Simulation summary

Compound & Space group & Case & Functional & Remark & Result & measured \\
\hline
MnS & Fm-3m & Cr substituting for Mn, 25% Cr & WC & not the ground state & density of states within about 0.4 eV of the Fermi level 1.152 states/eV per atom; spin polarisation near the Fermi level -3.52 %; net spin moment of the cell 12.12 μB; largest spin moment on one atom 3.671 μB & - \\
alpha-GeTe & R3m & neutral Ge vacancy, under +1% of biaxial strain in the (0001) plane, 32-atom cell, Te-rich & LAK & doubtful: it includes the strain energy of another functional's geometry & formation energy 0.06 eV & - \\
BaHCl & P4/nmm & neutral H vacancy, 24-atom cell, from the pure elements & optB88-vdW & doubtful: it includes the strain energy of another functional's geometry & formation energy 1.93 eV & - \\
rhombohedral NiClI & R3m & - & r2SCAN+rVV10 & - & net magnetic moment 0.67 μB/atom & - \\
cubic nickel(II) oxide & Fm-3m & - & vdW-DF-cx & not the ground state & net magnetic moment 0.73 μB/atom & - \\
FeAsCl & Pmn21 & (010) surface, 11.4 Å film & PET-MAD-S 1.6 (machine-learned potential) & - & surface energy 1.78 J/m2 & - \\
tetragonal ordered W$_{0.5}$Mo$_{0.5}$Si$_{2}$ & P4/mmm & (110) slab, 4.5 Å film & optB88-vdW & - & density of states within about 0.2 eV of the Fermi level 0.692 states/eV per atom & - \\
cubic Mo$_{4}$GaSe$_{8}$ & F-43m & (001) slab, 5.1 Å film & DFT (PBEsol) & - & density of states within about 0.2 eV of the Fermi level 0.328 states/eV per atom; spin polarisation near the Fermi level 6.78 %; largest spin moment on one atom 0.135 μB & - \\
monoclinic ordered YSc$_{0.5}$Al$_{0.5}$N$_{2}$ & Cm & - & PET-OMat-S (machine-learned potential) & - & shear modulus (Hill average) 44.21 GPa; Young's modulus (Hill average) 117.0 GPa; highest zone-centre vibration of the computed cell 675.3 cm⁻¹; Poisson's ratio (Hill average) 0.324; longitudinal speed of sound in a polycrystal 6.378 km/s; transverse speed of sound in a polycrystal 3.257 km/s & - \\
rhombohedral GaAlO$_{3}$ & R-3 & (0001) slab, 13.4 Å film & WC & doubtful: it includes the strain energy of another functional's geometry & surface energy 1.34 J/m2 & - \\
rhombohedral K$_{2}$B$_{2}$ZrO$_{6}$ & R-3m & - & DFT (PBE) & doubtful & hole mass (harmonic mean over directions) 1.757 m_e & - \\
hexagonal ordered W$_{0.5}$Mo$_{0.5}$Ru$_{3}$ & P-6m2 & neutral interstitial N (N$_{\mathrm{i}}$), 24-atom cell, from the pure elements & DFT (PBEsol) & - & formation energy -0.18 eV & - \\
alpha-Ga2O3 & R-3c & (0001) surface, 6.7 Å film & PBE0@PBE & - & electron affinity 3.27 eV & Ga2O3 (C2/m): electron affinity = 4 eV \\
InGaAlSb3 & P3m1 & - & PET-OMAD-S+D3(BJ) (machine-learned potential) & - & shear modulus (Hill average) 23.72 GPa; Young's modulus (Hill average) 61.71 GPa; elastic constant C11 88.38 GPa; elastic constant C12 35.47 GPa; elastic constant C13 30.32 GPa; elastic constant C33 96.24 GPa & - \\
monoclinic ordered W$_{0.5}$Mo$_{0.5}$STe & Cm & sheet, 1 layer & rev-vdW-DF2 & - & mean electron effective mass 0.51 m_e & - \\
MgZn₄SSe₄ & R3m & B dopant on a Zn site (site 2 of 4), 1/12 substitution & DFT (PBE) & doubtful & net spin moment of the cell 0.286 μB; largest spin moment on one atom 0.063 μB & - \\
rhombohedral ZrTaCN & R3m & - & DFT (PBEsol) & - & computed band gap 0.00 eV & - \\
orthorhombic K$_{2}$Au$_{2}$GeSe$_{4}$ & Fddd & (010) slab, 10.5 Å film & DFT (PBE) & - & surface energy 0.15 J/m2 & - \\
thortveitite-type indium disilicate & - & Bi dopant on a Si site (Bi$_{\mathrm{Si}}$), 1 in 6 & DFT (LDA) & - & net spin moment of the cell 1 μB; largest spin moment on one atom 0.174 μB & - \\
PbSiGe2 & Pmn21 & - & DFT (PBE) & - & density of states within about 0.2 eV of the Fermi level 0.108 states/eV per atom & - \\
ZnGeN2 & R3m & (11-20) surface, 8.0 Å film & DFT (PBEsol) & - & electron affinity 5.07 eV & - \\
tetragonal In$_{2}$BP$_{2}$As & I-4m2 & neutral As antisite on the B site (As$_{\mathrm{B}}$), 30-atom cell, from the pure elements & MACE-MPA-0 (machine-learned potential) & - & formation energy -1.08 eV & - \\
B2 TiZn & - & (110) slab, 4.4 Å film & DFT (PBEsol) & - & mean distance to the nearest neighbour 2.586 Å; distance between the film's outermost nuclei 3.025 Å; shortest distance between two atoms 2.528 Å & - \\
rhombohedral MoIr & R-3m & - & DFT (PBEsol) & - & lattice constant a 2.731 Å; lattice constant c 13.56 Å; density 16.39 g/cm³; mean distance to the nearest neighbour 2.731 Å; shortest distance between two atoms 2.731 Å & - \\
orthorhombic ordered Hf$_{0.5}$Ti$_{0.5}$O$_{2}$ & Pmc2$_{1}$ & Sc dopant on a Ti site (Sc$_{\mathrm{Ti}}$), 1 in 4 & SevenNet-l3i5 (machine-learned potential) & - & substitution energy 0.76 eV & - \\
trigonal Cd$_{3}$Zn$_{3}$Se$_{2}$Te$_{4}$ & P3m1 & neutral Te vacancy defect (Vac$_{\mathrm{Te}}$) (site 3 of 4), 36-atom cell & HSE06@PBE & - & computed widest gap near the Fermi level 0.897 eV; computed gap between filled and empty levels 0.897 eV & - \\
RuNi & - & (101) film, about 8 Å thick ({111} on the underlying cubic axes), with Al for the outermost Ni & DFT (LDA) & - & work function 5.01 eV & - \\
Cu3Au-type PtNi$_{3}$ & - & - & PET-OMat-S (machine-learned potential) & - & longitudinal speed of sound in a polycrystal 5.058 km/s; transverse speed of sound in a polycrystal 2.645 km/s; elastic Debye temperature 383.6 K & - \\
orthorhombic W$_{2}$MoGe$_{2}$Si$_{4}$ & Imm2 & (010) slab, 4.9 Å film & DFT (PBE) & - & work function 4.73 eV & - \\
MnP$_{2}$SnSeS$_{5}$ & - & sheet & DFT (r2SCAN) & - & net magnetic moment 0.50 μB/atom & - \\
tetragonal PdNiGe & P4/nmm & (100) slab, 9.1 Å film & RPBE & - & density of states within about 0.2 eV of the Fermi level 0.381 states/eV per atom & - \\
cubic AgPb & Pm-3m & (110) slab, 10.4 Å film & EAM (force field) & - & surface energy 0.52 J/m2 & - \\